Calculated properties

HSE run on monoclinic hafnium oxide (space group P21/c), complex formed by an interstitial H atom and F at the O position, O sublattice position coordinated by 3 Hf atoms, mean separation 2.08 Å, total spin magnetization 1 μB (charge state -1), 0 μB (charge state -2), metastable state of the -2 defect (remark: one charge is never the lowest (negative U); one charge would lose its carrier to a band; such values missed their lab check) finished: relaxation energy in charge state -1, from the equilibrium geometry of charge state -2 = 0.83 eV, Huang–Rhys factor on the q = -1 potential energy surface, starting from the q = -2 structure = 23, energy of the effective phonon mode at charge -1, 1D configuration coordinate for the -1/-2 transition = 27 meV, energy of the effective phonon mode at charge -2, 1D configuration coordinate for the -1/-2 transition = 27 meV